First-principles data

Formula  Space group  Theory  Result
Th3Zr2Pt5Sn5  R3m  HSE06 hybrid DFT  calculated least direct gap 1.25 eV
LiBO2 (lithium metaborate)  C222  HSE06 hybrid DFT  net moment 0.00 μB/atom
Li4SiO4  P-43n  HSE06 hybrid DFT  calculated band gap 7.57 eV
Lu2ZnPtO6  P21/c  r2SCAN meta-GGA  net moment 0.00 μB/atom